Calculated properties

Pd19Ge12 [C2, monoclinic] by r2SCAN meta-GGA -> ρλ along the worst axis 32.5 ×10⁻¹⁶ Ω m²
NiSe3O9 [Cc, monoclinic] by r2SCAN+U -> paramagnetic Curie temperature θp -7.5 K
tin antimonide [I4mm, tetragonal] by r2SCAN+rVV10 -> elastic tensor component C11 119 GPa, elastic tensor component C12 51.2 GPa, elastic tensor component C13 19.3 GPa, elastic tensor component C33 64.2 GPa, elastic tensor component C44 16.0 GPa, elastic tensor component C66 57.7 GPa
Ti2CoIn [P4/mmm] by r2SCAN meta-GGA -> average volume per atom 16 Å3/atom